At the r2SCAN+rVV10 level, HfTa2Se6 (hafnium tantalum selenide) (#12) shows an E_form of -1.10 eV atom⁻¹. At the r2SCAN, Reuss's bound at 300 K level, Y2MoO6 (yttrium molybdenum oxide) (#19) shows a bulk modulus in the Reuss approximation at T = 300 K from the r2SCAN meta-GGA of 126.6 GPa. According to r2SCAN, the (102) surface of ErZnAsO (P4/nmm) has a r²SCAN adsorption energy E_ads of molecularly adsorbed H2 of -0.13 eV. At the r2SCAN level, intermetallic Ir2Pd3 (#166) shows an atomic volume of 14.6 A^3/atom.